Computed values

Sn<sub>2</sub>Ti<sub>2</sub>SSe<sub>7</sub> (space group P3m1, no. 156); HSEsol (remark: doubtful: the step to a band edge, which was taken from another method's bands, may not hold here); calculated direct gap E<sub>g</sub>,dir 0.717 eV
ordered WGe<sub>0.6</sub>Si<sub>1.4</sub> (space group Fmm2, no. 42), uniaxial [100] strain of +1%; AM05; electronic density of states near the Fermi level (within about 0.4 eV) 0.173 states/eV per atom
IrCoGeSi (space group P2<sub>1</sub>, no. 4), uniaxial [100] strain of -1.5%; DFT-PBE; cell volume per atom 13.2 Å³/atom
Ge<sub>5</sub>Si<sub>7</sub> (space group P3m1, no. 156), uniaxial [1-100] strain of +1%; DFT-HSE06; calculated direct gap E<sub>g</sub>,dir 0.997 eV
Ga<sub>3</sub>Al<sub>3</sub>N<sub>5</sub>As (space group Cm, no. 8); DFT-PBE; electronic density of states near the Fermi level (within about 0.4 eV) 0.047 states/eV per atom
Al<sub>4</sub>NAs<sub>3</sub> (space group Pmm2, no. 25); PET-OMat-S (machine-learned potential); enthalpy of formation -0.53 eV/atom
ordered Ga<sub>0.25</sub>Al<sub>0.75</sub>N (space group Pm, no. 6), (010) in-plane biaxial strain of +2%; DFT-r2SCAN; average electron effective mass 0.27 m0
rutile (TiO<sub>2</sub>); PET-MAD-S 1.6 (machine-learned potential); arithmetic mean of the Voigt and Reuss shear moduli 118.0 GPa; E<sub>Hill</sub> 299.5 GPa; elastic stiffness c11 278.9 GPa; elastic stiffness c12 174.0 GPa; elastic stiffness c13 151.1 GPa; elastic stiffness c33 477.8 GPa; vs measured: shear modulus = 111 GPa (rutile), Young's modulus = 283 GPa (rutile, ceramic), C11 = 271.4 GPa (rutile, single crystal, 298 K, adiabatic), C12 = 180.8 GPa (rutile, single crystal), C13 = 149.57 GPa (rutile, single crystal, 298 K), C33 = 484 GPa (rutile, single crystal, 298 K, adiabatic)
SnTe (space group Fm-3m), on the lattice of GeTe; DFT (LDA) (remark: doubtful); electronic density of states near the Fermi level (within about 0.2 eV) 0.119 states/eV per atom
ordered Ge<sub>0.75</sub>Si<sub>0.25</sub> (space group Cm, no. 8), +3% (001) biaxial strain, out-of-plane dimension fixed; GFN1-xTB (tight binding) (remark: doubtful: the gap is so narrow that the bands may be crossed or inverted); calculated direct gap E<sub>g</sub>,dir 0.251 eV
CdHgZn<sub>2</sub>S<sub>4</sub> (space group P3m1, no. 156), (0001) in-plane biaxial strain of -1.2%; DFT-PBE; E(ε) − E(0) 2.279 meV per atom; mean in-plane stress σ<sub>∥</sub> (positive = tensile) -1.264 GPa
Hf3ZrN2 (space group Amm2), at 15 GPa; DFT-r2SCAN; cell volume per atom 14.5 Å³/atom